When the loss of OH from BH₂(OH) to give BH₂ in the gas phase is calculated with ωB97M-V//ωB97X-D3(BJ) (remark: not checked against measurements), the bond dissociation energy at 0 K is 6.52 eV.
When dicarbonyl(cyclopentadienyl)(ethyl)ruthenium adsorbed on a full inhibitor layer of acetic acid (bound by AcOH + OH* → C2H3O2* + H2O; 0.7 per nm²) on methylated amorphous SiO2 (a model of SiOCH), with 2.8 Si-CH3 and 1.4 OH per nm² (1.45 nm² cell) is calculated with transition-state theory on rev-vdW-DF2//r2SCAN+rVV10 (remark: not checked against measurements; one patch of a glass that a learned potential made; the slab may have a lower form; with estimated vibrations), the log10 of the rate constant of molecular desorption in s⁻¹ (150 °C) is 12.9.
We ran r2SCAN on an In atom (bonded to 6 O; 3.95 Å from the defect) at interstitial H (charge -1; as H on metal; nearest metals Zn at 1.6 Å, Zn at 1.7 Å, In at 3.2 Å, In at 3.2 Å and Ga at 3.3 Å) in amorphous InGaZnO4 (remark: not checked against measurements; a learned potential made the glass; usually not the lowest form at this charge; without the cell's charged background, about 0.2 eV higher per unit of positive charge; with the core hole its sign may differ) and found that its initial-state In 1s binding-energy shift (relative to its element's mean in the defect-free film) is -0.10 eV and its initial-state In 1s binding-energy shift (relative to the same atom without the defect) is 0.11 eV.
We ran rev-vdW-DF2 on the reaction Co(cyclo[CCHCHCHCH])(Cp)* → Co(Cp)* + cyclo[CCHCHCHCH]* on Al/Co-terminated CoAl(110) (remark: the program warned about an electronic state) and found that its Co-C distance in the transition state (breaking bond) is 2.82 Å, its magnitude of the transition state's imaginary frequency (rigid slab) is 128 cm-1, its net Bader charge on the adsorbate in the transition state is -1.03 e and its zero-point correction to the forward barrier is -0.04 eV.
When HfCl on Hf/N-terminated HfN(100) is calculated with rev-vdW-DF2, the shortest bond from adsorbate Hf to surface N is 2.06 Å, the shortest bond from adsorbate Hf to surface Hf is 3.09 Å, the shortest bond from adsorbate Cl to surface Hf is 2.69 Å and the Hf-Cl bond length within the adsorbate is 2.48 Å.
When the reaction Ga* + 3 F* + Hacac(g) → Ga vacancy + GaF2(acac)(g) + HF(g) at a top Ga atom (originally bonded to 5 F) on amorphous-phase GaF₃ (1.39 nm² surface cell) is calculated with HSE06-D3(BJ)//r2SCAN+rVV10 (remark: r2SCAN+rVV10 missed its lab check on which materials etch; one site of one small amorphous model), the overall reaction energy per atom removed is 1.71 eV.
When the reaction Ru(C2H5)Cp(CO)* → Ru(C2H5)(Cp)* + CO* on Ru(10-11) is calculated with rev-vdW-DF2 (remark: this method puts whole depositions too far uphill; a bond is so stretched that an adsorbate may be little more than its pieces), the reaction energy (each species adsorbed separately) is 0.01 eV.
We ran r2SCAN+rVV10 on SiCl4 adsorbed on bare (100)-oriented Si surface reconstructed into a p(2×2) pattern of tilted dimers (1.18 nm² supercell) and found that its change in the cell's dipole moment on adsorption (positive if its positive end points outward) is 0.17 e Å, its zero-point correction to the adsorption energy is 0.01 eV and its harmonic entropy of adsorption (250 °C, 1 bar) is -144 J/(mol K).
We ran rev-vdW-DF2 on Mo(C₆H₆)(CO)₃* → Mo(C₆H₆)(CO)₂* + CO* on Mo(110) precovered with 11.4 O atoms/nm² (surface cell area 1.75 nm²) (remark: this method missed its lab check on clean surfaces' barriers; the layer rearranges into a higher form than its reference, and a lower one may exist; the layer has a lower arrangement that the search missed) and found that its activation barrier from the adsorbed reactant is 0.35 eV and its reverse activation barrier from the separately adsorbed products is 1.43 eV.
We ran LC-ωPBE-D3(BJ)/SMD//B3LYP-D4 on the H₃PO₄-promoted cleavage of the Si–F bond by H2O in aqueous Si(OSiH₃)₃–F (a model cluster for fluorinated SiO₂) (extra explicit waters: 3, etchant: 1 M, mechanism: associative) (remark: this method missed its lab check; the change with temperature is unreliable) and found that its log10 of the Eyring rate per bond in s⁻¹ (80 °C, 1 mol/L of etchant) is 1.0 and its log10 of the Eyring rate per bond in s⁻¹ (160 °C, 1 mol/L of etchant) is 1.1.
We ran LAK on r2SCAN geometries on an O atom (bonded to 2 In and 1 Ga; 1.60 Å from the defect) at interstitial H (charge +1; as a hydroxyl; nearest metals Ga at 2.5 Å, Ga at 2.7 Å, In at 2.7 Å, In at 2.7 Å and Ga at 2.8 Å) in amorphous oxide of In and Ga in the atomic ratio 1:1 (remark: such values missed their lab check; a learned potential made the glass) and found that its quadrupole coupling C_Q of ¹⁷O is 2.76 MHz.
We ran transition-state theory on rev-vdW-DF2//r2SCAN+rVV10 (no better than guessing on published processes) on the initial uptake of bis(ethylcyclopentadienyl)ruthenium after the inhibitor iodoethane (100 Pa; a full layer wherever it stays) on bare Ru(0001) versus methylated amorphous SiO2 (a model of SiOCH), with 2.8 Si-CH3 and 1.4 OH per nm² (precursor at 10 Pa) (remark: this method missed its lab check on sticking probabilities; first steps on ideal surfaces, not a film's selectivity; one patch of a glass that a learned potential made; the slab may have a lower form; this approach missed its lab check on selectivity; uptake on Ru(0001) is rough; uptake on SiOCH may be too high) and found that its log10 of the uptake rate on Ru(0001) over that on SiOCH (250 °C) is 9.1 and its log10 of the uptake rate on Ru(0001) over that on SiOCH (350 °C) is 7.0.
When a Zr atom (bonded to 4 Cl, and to 2 Si and 2 Ti of the surface) of intact adsorbed ZrCl4 on pristine (001) facet of C54-type TiSi₂ (θ = 0.64 nm⁻²) is calculated with RPBE ΔSCF on r2SCAN+rVV10 geometries (remark: its lab check passed, but had no case like this; the thin slab distorts; the surface is metastable, as it has a lower form; partly dissociated, with a bond stretched by over 18%; its calibration, in a metal, may not carry over; less sure for a transition metal in a compound), the core-level Zr 3d5/2 binding energy (from the Fermi level, calibrated to one measured line) is 179.66 eV.
We ran r2SCAN on r2SCAN+rVV10 geometries on a self-standing TiO₂(111) film of 2 cationic layers derived from the bulk brookite structure (indices based on a 9.2 × 5.4 × 5.1 Å unit cell, bare surfaces) (remark: not checked against measurements; these methods wrongly put other TiO2 phases below rutile) and found that its energy relative to the bulk rutile (P42/mnm) phase is 542.7 meV per cation and its energy of the crystal that it was cut from relative to the bulk rutile (P42/mnm) phase is -28.7 meV per cation.
We ran rev-vdW-DF2 on the surface reaction SiH_ads → H_ads + Si_ads on the Si termination of PtSi(011) (unit cell with b < a < c) (remark: not checked against measurements) and found that its reaction energy (each species adsorbed separately) is -0.32 eV.
We ran LDA on ZB Al₀.₇₅Sc₀.₂₅N containing 8.33% boron (cation basis) (zero pressure, one Al₃₂Sc₁₂B₄N₄₈ SQS) (remark: not checked against measurements) and found that its energy relative to the wurtzite phase is 87.4 meV per formula unit.
We ran r2SCAN on a Sb dopant on a N site in GaN (defect charge of 0) (remark: such values missed their lab check) and found that its initial-state N 1s binding-energy shift from the perfect crystal (mean over 3 atoms 3.3 Å from the defect's centre, the lower in value of 2 sorts there) is -0.10 eV, its initial-state N 1s binding-energy shift from the perfect crystal (mean over 6 atoms 3.3 Å from the defect's centre, the higher in value of 2 sorts there) is -0.03 eV, its initial-state N 1s binding-energy shift from the perfect crystal (one atom 3.4 Å from the defect's centre) is -0.02 eV and its initial-state N 1s binding-energy shift from the perfect crystal (one atom 5.1 Å from the defect's centre) is 0.12 eV.
We ran r2SCAN-D4//ωB97X-D3(BJ) on the gas-phase dissociative electron attachment e⁻ + VO(OH) → V(OH) + O⁻ (remark: not checked against measurements) and found that its thermochemical threshold energy at 0 K is 4.93 eV.
When a 5-layer stack of WSe2 in AbA BcB AbA BaB CbC stacking (stacking order: bottom → top, anions: uppercase) is calculated with rev-vdW-DF2 with spin-orbit coupling (remark: not checked against measurements), the valence band maximum relative to the vacuum above (at Γ) is -4.965 eV, the share of the valence band maximum on layer 1 from the bottom is 9 %, the share of the valence band maximum on layer 2 from the bottom is 39 %, the share of the valence band maximum on layer 3 from the bottom is 35 %, the share of the valence band maximum on layer 4 from the bottom is 15 % and the share of the valence band maximum on layer 5 from the bottom is 2 %.
We ran harmonic transition-state theory on r2SCAN+rVV10//rev-vdW-DF2 on loss of one H atom from adsorbed SiHI₂ to the surface, forming SiI₂* and H*, on Si-terminated NbSi₂(101̄2) (remark: the same calculation in rev-vdW-DF2 missed its lab check on barriers; the surface itself rearranges) and found that its log10 of the backward rate constant in s⁻¹ (300 °C, per site at unit coverages) is 6.3.
We ran B2GP-PLYP-D3(BJ)//ωB97X-D3(BJ) on the gas-phase dissociative ionization e⁻ + GeFI → GeF⁺ + I + 2 e⁻ (remark: not checked against measurements) and found that its thermochemical threshold energy at 0 K is 10.37 eV.
When the breaking of the Si-N bond by OH⁻(aq) in SiN_x modeled as the cluster Si(NHSiH₃)₂(NH₂)-NH₂ (extra explicit waters: 3, etchant: 1 M, mechanism: associative) is calculated with r2SCAN-D4/SMD//B3LYP-D4 (remark: this method missed its lab check; the change with temperature is unreliable; ωB97M-V's Si-N barriers are far below those from measured etch rates), the log10 of the Eyring rate per bond in s⁻¹ (80 °C, 1 mol/L of etchant) is 2.9.
We ran RPBE//rev-vdW-DF2 on CH₃CHCHCCH* → CH₃CCHCCH* + H* on Al/Ir-terminated IrAl(110) (remark: not checked against measurements) and found that its reaction energy (each species adsorbed separately) is -0.06 eV.
When a single gas-phase pair of neutral Mn and Hf atoms (state: lowest found, energy reference: free atoms) is calculated with scalar-relativistic Hartree-Fock (remark: not checked against measurements; lacks spin-orbit coupling, which matters here), the interaction energy (1 Å apart) is 128.1 eV, the interaction energy (1.1 Å apart) is 79.47 eV, the interaction energy (1.2 Å apart) is 50.80 eV, the interaction energy (1.3 Å apart) is 33.72 eV, the interaction energy (1.4 Å apart) is 23.09 eV and the interaction energy (1.5 Å apart) is 16.14 eV.